formula & space group & system & method & result \\
\hline
Zn$_{6}$Hg$_{4}$Cd$_{2}$Te$_{5}$Se$_{7}$ & C2, monoclinic & - & DFT-r2SCAN & Se–neighbour distance averaged over the 4 closest atoms 2.574 angstrom; Te–neighbour distance averaged over the 4 closest atoms 2.741 angstrom \\
Ni$_{7}$RhYMg$_{3}$ & R3m, rhombohedral & Au substitutional on Rh, 1 in 4 & SevenNet-l3i5 (machine-learned potential) & substitutional energy 0.06 eV \\
Bi$_{4}$Ni$_{2}$RbCs$_{3}$ & Amm2, orthorhombic & - & DFT-HSE06 & theoretical E$_{g}$ 0.91 eV \\
Fe$_{7}$W$_{6}$(10$\bar{1}$1) surface & R$\bar{3}$m, rhombohedral & 8.0 Å film & DFT-PBEsol & theoretical E$_{g}$ 0.00 eV \\